Compound  Space group  Theory  Result
TiPd3Zn2  P4/mmm  r2SCAN  second-order elastic constant C11 249 GPa; second-order elastic constant C12 98.3 GPa; second-order elastic constant C13 144 GPa; second-order elastic constant C33 203 GPa; second-order elastic constant C44 88.0 GPa; second-order elastic constant C66 53.7 GPa
Ca2La3Sb3  P63/mcm, No. 193  r2SCAN+rVV10  Ca-3d N(E_F) per eV per Ca atom 0.29; La-5d N(E_F) per eV per La atom 0.64; La-4f N(E_F) per eV per La atom 0.053; Sb-5s N(E_F) per eV per Sb atom 0.005; Sb-5p N(E_F) per eV per Sb atom 0.055